Simulation summary

compound; system; method; remark; relative energy of the upright or heaped isomer with respect to the flat-lying isomer [eV]
Ni_5/CH₃–Si(111) (one CH₃ on each top-layer Si atom); unreacted with the surface; r²SCAN+rVV10; "this method missed its lab check; an atom lies within the surface; the lowest form lies wholly beneath the top layer; a larger cell may hold a lower, longer shape; the flat form isn't level"; -0.10
adsorbed indium cluster of 6 atoms on clean TiC(100); unreacted with the surface; RPBE; "the same calculation in r2SCAN+rVV10 missed its lab check; a larger cell may hold a lower, longer shape"; 0.19
a 2-atom Re cluster on monolayer 1T-HfS2; unreacted with the surface; r²SCAN+rVV10; "this method missed its lab check; rests on an intact structure that is metastable against reacting with the surface; its magnetic state differs between methods; the flat form isn't level"; -0.13
tin cluster (n = 4) on a monolayer MoTe₂ support; unreacted with the surface; rev-vdW-DF2; the same calculation in r2SCAN+rVV10 missed its lab check; 0.70
Bi_2 adsorbed on pristine CoSi₂(111) with an outermost Si-Co-Si trilayer; unreacted with the surface; r²SCAN+rVV10; this method missed its lab check; 3.16
W_5/Gr; unreacted with the surface; r²SCAN+rVV10; "this method missed its lab check; the flat form isn't level"; -2.93
Sn_4 adsorbed on a 2D h-BN monolayer; unreacted with the surface; rev-vdW-DF2; the same calculation in r2SCAN+rVV10 missed its lab check; 0.34
Re5 cluster on freestanding monolayer MoS₂ with one in 16 top S atoms missing; unreacted with the surface; r²SCAN+rVV10; "this method missed its lab check; rests on an intact structure that is metastable against reacting with the surface; the flat form isn't level"; -1.98
2-atom In cluster on TiN(111) terminated by a complete NH layer at the positions of the next N layer; unreacted with the surface; r²SCAN+rVV10; "this method missed its lab check; the heaped form may be barely stable, or a saddle; an idealized termination"; 0.91
a 3-atom Mg cluster on bare InP(110); unreacted with the surface; r²SCAN+rVV10; "this method missed its lab check; may include a change of the surface itself; the flat form isn't level"; 1.50
adsorbed Ru2 cluster on an α-cristobalite SiO₂(101) slab with areal densities of 2.4 nm⁻² for OSi(CH3)3 and 2.4 nm⁻² for OH; unreacted with the surface; HSE06+D3(BJ)//r²SCAN+rVV10; "the same calculation in r2SCAN+rVV10 missed its lab check; may include a change of the surface itself; an atom lies within the surface; rests on an intact structure that is metastable against reacting with the surface; the flat form isn't level"; 0.19
W_4 on hydroxylated m-HfO₂(-111) (2.3 terminal and 2.3 bridging OH groups per nm²); unreacted with the surface; r²SCAN+rVV10; "this method missed its lab check; rests on an intact structure that is metastable against reacting with the surface"; -0.01
Al_6 supported on β-Si₃N₄ (10-10) with 4.5 NH₂ per nm² and 4.5 NH per nm²; unreacted with the surface; HSE06+D3(BJ)//r²SCAN+rVV10; "the same calculation in r2SCAN+rVV10 missed its lab check; the flat form isn't level"; -0.77
2-atom rhenium cluster on the bare (110) surface of rutile TiO₂; unreacted with the surface; PBEsol; "the same calculation in r2SCAN+rVV10 missed its lab check; the heaped form may be barely stable, or a saddle; depends on the slab's thickness"; 2.00
Zn_4 on the Ru(0001) surface with θ_H = 1 ML in fcc hollows; unreacted with the surface; r²SCAN+rVV10; "this method missed its lab check; a larger cell may hold a lower, longer shape"; 0.38
adsorbed tin cluster of 5 atoms on clean TaC(100); unreacted with the surface; RPBE; "the same calculation in r2SCAN+rVV10 missed its lab check; a larger cell may hold a lower, longer shape"; 0.58